r²SCAN+DMFT at 600 K, paramagnetic run on pyrochlore Gd2O7Ru2 finished: Eg (DMFT, paramagnetic) = 0.0 eV
DFT-r2SCAN run on BiCoTi [#216], (110) face, ISPIN = 1 finished: γ_surf = 1.54 J/m²
PBEsol+DMFT at 600 K, paramagnetic run on NbO6RuSr2 [#87] finished: largest DMFT instantaneous local moment m_inst along the spin quantisation axis = 1.40 μB, maximum persistent local magnetic moment along one axis in the paramagnetic state (DMFT) = 0.84 μB, Eg (DMFT, paramagnetic) = 0.0 eV
DFT-r2SCAN run on B2 CoHf [#221], (110) face finished: γ_surf = 2.24 J/m²
DFT-r2SCAN run on PdSe [P42/mbc] finished: elastic shear modulus = 25 GPa, Young's modulus E = 68 GPa
DFT-r2SCAN run on HfO4W [#13] finished: maximum local moment m_max = 0.76 μB, volume magnetization μ0M = 0.00 T, lowest energy among non-FM spin configurations, referenced to FM = -30 meV per magnetic atom
AFQMC on the volume (with the RPA's size correction) run on Al4GeO8 [#12] finished: bulk modulus K calculated with AFQMC = 183 GPa, V0 (AFQMC) = 9.95 Å3/atom, relative change in cell volume on going from DFT to auxiliary-field QMC = 0.7 %
DFT-HSE06 run on hexagonal La2O3 [P-3m1] finished: calculated smallest valence-to-conduction band separation at the same k-point = 5.42 eV [expt.: La2O3 (C-form, Ia-3): optical gap = 5.6 eV (film, onset of strong absorption, UV absorption edge)]